First-principles data

Fe10GaSn5 in Immm by PBEsol → formation energy per atom 0.1 eV per atom
Mg2LaAs2 in P-3m1, no. 164 by HSE06 (remark: doubtful: it includes the strain energy of another functional's geometry) → formation energy per atom -1.1 eV per atom
ScTiPd2 in P4/mmm, no. 123 by PET-OMat-S (machine-learned potential) → formation energy per atom -0.7 eV per atom
NbRh3 in Pm-3m by SevenNet-l3i5 (machine-learned potential) → formation energy per atom -0.5 eV per atom
PdNi4S8 in F-43m, no. 216 by WC (remark: doubtful: it includes the strain energy of another functional's geometry) → formation energy per atom -0.4 eV per atom
Mo2SeTe3 in P2/m by MS-PBEl (remark: doubtful: it includes the strain energy of another functional's geometry) → formation energy per atom -0.4 eV per atom
Al4Zr3O12 in R-3, no. 148 by SevenNet-l3i5 (machine-learned potential) → formation energy per atom -3.1 eV per atom
MnRhCoZn in F-43m, no. 216 by GAM (remark: doubtful: it includes the strain energy of another functional's geometry) → formation energy per atom -0.1 eV per atom
K3Ag3SbAs in R3m, no. 160 by r²SCAN → formation energy per atom -0.4 eV per atom
Sc4Rh2Ga in R-3m, no. 166 by PBEsol → formation energy per atom -0.7 eV per atom
BaSrOsRhO6 in R3, no. 146 by r²SCAN → formation energy per atom -2.0 eV per atom
LaRhNiAl2 in P4/nmm, no. 129 by BEEF-vdW (remark: doubtful: it includes the strain energy of another functional's geometry) → formation energy per atom -0.7 eV per atom